{"formula": "Cl-covered Si(001)-2×1, strained by +3.0% in its plane", "case": "reaction SiH4(g) + Cl* → H* + SiH3Cl(g) (exchange with a surface group; the two bonds swap partners) at a surface Si atom, 2.51 nm² cell", "xc": "transition-state theory on ωB97M-V//r2SCAN+rVV10 with a CCSD(T) cluster correction", "remark": "not checked against measurements", "log10(rate/s⁻¹) per free site from the gas at 1 Torr, 400 °C": -8.4, "log10(rate/s⁻¹) per free site from the gas at 1 Torr, 600 °C": -5.7, "log10(rate/s⁻¹) per free site from the gas at 1 Torr, 800 °C": -4.0, "log10(rate/s⁻¹) per free site from the gas at 1 Torr, 1000 °C": -2.8}
{"formula": "a-SiO2 with 4.1 Si-CH3 groups/nm²", "case": "etch step (*O)2Si(CH3)2 + HCl(g) → (*O)SiCl(CH3)2 + *OH (HCl breaking the Si-O back bond), attack on the 1.65 Å bond of the Si with pre-reaction bonds to O (1.64, 1.65 Å) and C (1.84, 1.85 Å), in a cell of 1.45 nm²", "xc": "transition-state theory on HSE06-D3(BJ)//r2SCAN+rVV10 with a ωB97M-V cluster correction", "remark": "r2SCAN+rVV10 missed its lab check on barriers; may include the release of crowding strain; one patch of a glass that a learned potential made; one site of one small amorphous model", "log10(r/s⁻¹) for barrier crossing per vacant site from the gas at 1 Torr and 25 °C": -18.4, "log10(r/s⁻¹) for barrier crossing per vacant site from the gas at 1 Torr and 250 °C": -9.5, "log10(r/s⁻¹) for barrier crossing per vacant site from the gas at 1 Torr and 600 °C": -4.6, "log10 of the rate constant in s⁻¹ for reaction from the adsorbed state at 25 °C": -13.7, "log10 of the rate constant in s⁻¹ for reaction from the adsorbed state at 250 °C": -2.9, "log10 of the rate constant in s⁻¹ for reaction from the adsorbed state at 600 °C": 2.8}